crystal, space group, functional, remark, alloy formation enthalpy from the P63/mmc parent compounds Mg2Cu3Ga and Cd2Cu3Ga [meV atom⁻¹]
ordered Mg0.5Cd1.5Cu3Ga, P3m1, r²SCAN+D4, doubtful: it includes the strain energy of another functional's geometry, -6.453
MgCdCu3Ga, P63mc, mBEEF, doubtful: it includes the strain energy of another functional's geometry, -28.52